Simulation summary

## CsVI3 (P63/mmc), neutral I monovacancy, simulation box of 30 atoms
HSE06 results
remark: not the ground state
theoretical widest gap near the Fermi level: 1.820 eV
theoretical gap between filled and empty levels: 1.820 eV
net spin moment of the cell: 19 μB
largest spin moment on one atom: 3.026 μB

## La2W2O9 (P-1), Eu dopant on a La site (site 1 of 2), 1 of 4 replaced
HSE06 results
remark: doubtful
theoretical widest gap near the Fermi level: 2.326 eV

## thortveitite-type In2Si2O7
DD-r2SCANH results
theoretical widest gap near the Fermi level: 6.393 eV
theoretical gap between filled and empty levels: 6.393 eV

## BaSnO3 (Imma), Rb dopant on a Ba site, 1 of 6 replaced
optB86b-vdW results
theoretical widest gap near the Fermi level: 0.906 eV
theoretical gap between filled and empty levels: 0.000 eV
experiment: undoped BaSnO3 (perovskite, Pm-3m): band gap 3.1 eV